r2SCAN on HSE06 geometries gives platinum at the magnesium position ($\mathrm{Pt_{Mg}}$) in magnesium oxide (charge +1, spin 1/2, about D4h symmetry, nucleus: Mg with 6 O at 2.07 to 2.15 Å, 3.01 Å from the atom with the most spin, mean of 8 alike) (remark: the isotropic part lacks core polarization) an isotropic part of the ²⁵Mg hyperfine tensor of 0.65 MHz and an anisotropic ²⁵Mg hyperfine coupling constant b (A∥ = a + 2b) of -0.11 MHz. r2SCAN on HSE06 geometries gives the magnesium–vacancy pair ($\mathrm{Mg_{C}}$–$\mathrm{V_{C}}$) in cubic diamond (carbon) (charge +1, spin 3/2, about C2h symmetry, nucleus: Mg with 6 C at 2.09 to 2.10 Å, part of the defect, 2.1 Å from the atom with the most spin) (remark: a state with opposed spins is lower; the ground state is unsure; the isotropic part lacks core polarization) an isotropic part of the ²⁵Mg hyperfine tensor of 7.92 MHz and an anisotropic ²⁵Mg hyperfine coupling constant b (A∥ = a + 2b) of 1.77 MHz. PBEsol on HSE06 geometries predicts that Mg on Ti's site next to Mg on Ti's site in rutile TiO2 [P42/mnm] (charge -1, spin 1/2, about C1 symmetry, nucleus: Mg with 6 O at 1.98 to 2.25 Å, part of the defect, 2.96 Å from the atom with the most spin) (remark: this charge is never the stable one; the isotropic part lacks core polarization) has an isotropic part of the ²⁵Mg hyperfine tensor of -0.92 MHz and an anisotropic ²⁵Mg hyperfine coupling constant b (A∥ = a + 2b) of -0.47 MHz. r2SCAN on HSE06 geometries gives the magnesium-vacancy pair ($\mathrm{Mg_{Zr}}$–$\mathrm{V_{O}}$) in monoclinic zirconium dioxide [P2$_{1}$/c, no. 14] (charge +1, spin 1/2, on the O site with 3 Zr at a mean 2.09 Å, about C1 symmetry, nucleus: Mg with 6 O at 2.06 to 2.19 Å, part of the defect, 2.19 Å from the atom with the most spin) (remark: this charge is never the stable one; the isotropic part lacks core polarization) an isotropic part of the ²⁵Mg hyperfine tensor of 2.38 MHz and an anisotropic ²⁵Mg hyperfine coupling constant b (A∥ = a + 2b) of -0.28 MHz. PBEsol on HSE06 geometries predicts that the gallium-magnesium pair ($\mathrm{Ga_{Al}}$–$\mathrm{Mg_{Al}}$) in aluminum nitride (charge 0, spin 1/2, about Cs symmetry, nucleus: Mg with 4 N at 1.99 to 2.24 Å, part of the defect, 2.24 Å from the atom with the most spin) (remark: the isotropic part lacks core polarization) has an isotropic part of the ²⁵Mg hyperfine tensor of 3.63 MHz and an anisotropic ²⁵Mg hyperfine coupling constant b (A∥ = a + 2b) of -1.10 MHz.